Simulation summary

When the As_Te defect in cesium manganese telluride (Cs2Mn3Te4) [Ibam] (1 in 16) is calculated with r2SCAN meta-GGA (remark: not the ground state), the cell spin magnetic moment is 59 μB and the largest on-site spin moment is 4.575 μB.

We ran N12 on the Cd_Ge defect in germanium disulfide (GeS2) [I-42d] (1 in 10) and found that its cell spin magnetic moment is 1.951 μB and its largest on-site spin moment is 0.207 μB.

We ran DFT-LDA on the neutral H_i defect in sodium actinium iron hydride (NaAcFeH6) [P3m1] (27-atom cell) (remark: doubtful) and found that its cell spin magnetic moment is 0.001 μB and its largest on-site spin moment is 0.000 μB.

When the neutral V_Hg defect (site 3 of 3) in pinchite (Hg5O4Cl2) (44-atom cell) is calculated with r2SCAN meta-GGA (remark: doubtful: the moment doesn't fit the electron count, so bands are partly filled on this k-mesh), the cell spin magnetic moment is 1.807 μB and the largest on-site spin moment is 0.295 μB.

When the neutral Cd_i defect in Cd1 Hg2 Se1 Te2 [Cm] (36-atom cell) is calculated with DFT (PBEsol) (remark: doubtful), the cell spin magnetic moment is 0.237 μB and the largest on-site spin moment is 0.059 μB.

We ran rev-vdW-DF2 on the As_O defect in 3R-copper indium oxide (1 in 14) and found that its cell spin magnetic moment is 1 μB and its largest on-site spin moment is 0.161 μB.

We ran optPBE-vdW on the neutral V_F defect (site 1 of 3) in B2 F8 Mg1 [C2/m] (33-atom cell) and found that its cell spin magnetic moment is 1.001 μB and its largest on-site spin moment is 0.280 μB.

When the P_O defect (site 2 of 4) in strontium aluminate (SrAl2O4) [P63] (1 in 24) is calculated with DFT (PBEsol), the cell spin magnetic moment is 1 μB and the largest on-site spin moment is 0.392 μB.

We ran DFT (PBEsol) on Cd substituting for Tl (9-fold site) in Tl3FeCl5 [Fmmm] (1 in 12) and found that its cell spin magnetic moment is 15 μB and its largest on-site spin moment is 3.198 μB.

When the La_Ti defect in half-Heusler TiPtGe [F-43m] (1 in 8) is calculated with r2SCAN meta-GGA (remark: doubtful: the moment doesn't fit the electron count, so bands are partly filled on this k-mesh), the cell spin magnetic moment is 0.774 μB and the largest on-site spin moment is 0.082 μB.

When the Mg_Li defect in lithium cyanide (LiCN) [Pnma] (1 in 16) is calculated with r2SCAN meta-GGA, the cell spin magnetic moment is 1 μB and the largest on-site spin moment is 0.053 μB.

When the Sb_Sn defect (site 4 of 5) in ordered SnS0.8Se1.2 [P3m1] (1 in 15) is calculated with HSE06+D3(BJ) (remark: doubtful), the cell spin magnetic moment is 0.500 μB and the largest on-site spin moment is 0.078 μB.